At the PET-MAD-S 1.6 (machine-learned potential) level, Mg<sub>7</sub>In in P-6m2, No. 187 shows a softest optical mode frequency at q = 0 (negative if unstable) of 92.08 cm⁻¹. At the PET-OMAD-S (machine-learned potential) level, BaCa4Cd in P4/mmm shows a softest optical mode frequency at q = 0 (negative if unstable) of 36.24 cm⁻¹. At the DFT-PBEsol level, TiNb<sub>3</sub>Cu<sub>2</sub>Al<sub>6</sub> in R3m, No. 160 shows an average volume per atom of 15 Å^3/atom. According to DFT (LDA), NaLiH<sub>4</sub>O<sub>2</sub>BrI in Pm, No. 6 (at 8 GPa) has a static dielectric constant ε<sub>0</sub> of 6. According to r2SCAN+D4, Ga2Al2In3P7 in Imm2 (remark: doubtful: it includes the strain energy of another functional's geometry) has a Ga<sub>2</sub>Al<sub>5</sub>P<sub>7</sub>–Ga<sub>2</sub>In<sub>5</sub>P<sub>7</sub> mixing energy (Imm2 endmembers as reference) of 1.607 meV per atom. At the PET-OMat-S (machine-learned potential) level, TiRhAl5 in P4/mmm shows an average volume per atom of 16 Å^3/atom. At the DFT (LDA) level, Zr2Al in I4/mmm shows a formation enthalpy of -0.3 eV atom⁻¹. At the DFT-r2SCAN level, Zr<sub>4</sub>AsP<sub>3</sub>Te<sub>2</sub>Se<sub>2</sub> in P1, No. 1 shows a mean separation ⟨d⟩ between phosphorus and its 6 closest neighbors of 2.717 Å. At the DFT-r2SCAN level, GeS<sub>2</sub> (germanium disulfide) in P4<sub>1</sub>2<sub>1</sub>2, No. 92 shows a ρ of 3.159 g/cm3, a mean nearest-neighbour distance of 2.209 Å, an a of 5.914 Å, a lattice constant c of 8.220 Å and a mean separation ⟨d⟩ between sulfur and its 2 closest neighbors of 2.231 Å. When GeS2 (phase not stated) is measured, the density is 3.01 g/cm³. According to DFT-PBEsol, Ba<sub>2</sub>Rh<sub>2</sub>Zn in R-3m, No. 166 ((0001) plane strained biaxially by -2.4%) (remark: doubtful: the cells may differ in a second way, such as a distortion that only some of them made, so their differences needn't come from the stated change) has an electronic density of states near the Fermi level (within about 0.2 eV) of 0.811 states/eV per atom and an average in-plane stress (tensile positive) of -1.150 GPa. According to SOGGA, Ca<sub>6</sub>Mg<sub>2</sub>C in Fm-3m, No. 225 (remark: doubtful) has an electronic density of states near the Fermi level (within about 0.2 eV) of 0.963 states/eV per atom. At the DFT-PBEsol level, In<sub>2</sub>ZrF<sub>6</sub> in C2/m, No. 12 (uniaxial [100] strain of -1%) shows a softest optical mode frequency at q = 0 (negative if unstable) of 31.99 cm⁻¹, an average ε<sub>∞</sub> of 3.364 and a polarization-averaged long-wavelength refractive index of 1.834. According to SevenNet-l3i5 (machine-learned potential), Pb2Sn2CdTe5 in P3m1 has a compression modulus of 34 GPa. According to DFT-PBEsol, Ca<sub>2</sub>IrCuN<sub>2</sub> in Pmmm, No. 47 has a compression modulus of 116 GPa. According to WC, Mg<sub>2</sub>SSe in P-4m2, No. 115 (remark: doubtful: it includes the strain energy of another functional's geometry) has an E − E(R-3m) of 60.52 meV per atom. At the DFT (LDA) level, Ru2O3 in C2/c shows an electronic density of states near the Fermi level (within about 0.2 eV) of 0.697 states/eV per atom. At the DFT-HSE06 level, Cd<sub>2</sub>Hg<sub>2</sub>SeTe<sub>3</sub> in R3m, No. 160 shows a calculated band gap E<sub>g</sub> of 0.3 eV. According to DFT-PBEsol, CsRb<sub>2</sub>MgCl<sub>5</sub> in Immm, No. 71 has a θ<sub>D</sub> from elastic constants of 188.5 K. At the PET-OMat-S (machine-learned potential) level, GaAlAsSb in P3m1, No. 156 shows a softest optical mode frequency at q = 0 (negative if unstable) of 54.58 cm⁻¹. According to DFT-PBEsol, Th<sub>2</sub>N<sub>2</sub>Se in P-3m1, No. 164 has a static dielectric constant ε<sub>0</sub> of 21. At the DFT-PBEsol level, Pb<sub>2</sub>MgSn<sub>2</sub>S<sub>5</sub> in R-3m, No. 166 (remark: without LO-TO splitting) shows a highest optical phonon frequency at Γ of 271 cm⁻¹. According to OFR2, Sc2PdGa3 in P3m1 has a formation enthalpy of -0.7 eV atom⁻¹. At the optB88-vdW level, In<sub>2</sub>Ga<sub>2</sub>S<sub>3</sub>Se in R3m, No. 160 shows an average volume per atom of 26 Å^3/atom. At the DFT-HSE06 level, Ca2SeH2 in I4/mmm shows a C13 of 21.39 GPa, a C33 of 93.38 GPa, a C44 of 18.89 GPa, a Poisson's ratio ν<sub>H</sub> in the Hill approximation of 0.262, a longitudinal sound speed in the polycrystalline material of 5.301 km s⁻¹ and a transverse sound velocity v<sub>t</sub> of the polycrystalline aggregate of 3.012 km s⁻¹.